SnLa₃ (space group Pm3̄m), (111) facet, 8.7 Å thick film by PBE => mean distance to the closest neighbouring atom 3.417 Å, film thickness t from the outermost nuclear positions 5.814 Å, shortest interatomic distance d_min 3.349 Å
LiAlSi (space group P4/nmm), (001) surface, 19.9 Å film by PBEsol => mean distance to the closest neighbouring atom 2.607 Å, film thickness t from the outermost nuclear positions 17.70 Å, shortest interatomic distance d_min 2.542 Å
NiFe₃I₄Br₄, ultrathin sheet by PBEsol => mean distance to the closest neighbouring atom 2.620 Å, vertical distance between the top and bottom atoms 3.124 Å, unit-cell edge length a 7.594 Å, mean separation ⟨d⟩ between nickel and its 6 closest neighbors 2.625 Å, mean separation ⟨d⟩ between iron and its 6 closest neighbors 2.677 Å
Ti4CN (space group I-4m2), (100) surface, 4.2 Å film by PBEsol => mean distance to the closest neighbouring atom 2.057 Å, film thickness t from the outermost nuclear positions 2.393 Å, shortest interatomic distance d_min 2.030 Å